DFT results

According to r2SCAN+U, CrTiNbO₆ (space group #113) has a modulus of rigidity of 111 GPa and a modulus of elasticity in tension of 287 GPa.